At the DFT (PBEsol) level, the neutral C interstitial (C_{i}) in tetragonal Ta5Mo [P4/mmm, no. 123] (24-atom cell, Mo-rich growth conditions) shows a formation energy of -0.8 eV. According to DFT (PBEsol), a neutral Ga vacancy (site 3 of 3) in In3Ga3As4Sb2 [Pm] (24-atom cell, from the pure elements) has a formation energy of 1.8 eV.